* Nb2VMo (F-43m), (110) surface, 4.5 Å film: HSE06 (remark: doubtful: it includes the strain energy of another functional's geometry) surface energy 2.49 J/m²